LaSc3Se6 in P21/m / HSE06 / calculated smallest valence-to-conduction band separation at the same k-point 1.04 eV / density 5.14 g cm⁻³ / decomposition energy (negative if stable) 34 meV per atom